Crystal  Method  Remark  Electronic contribution to the dielectric constant  Static permittivity εs
SiC:H glass (38 at.% Si, 27 at.% C and 35 at.% H, density 2.136 g/cm³)  r2SCAN+rVV10  a learned potential made the glass; the alloy has partly unmixed  5.67  8.38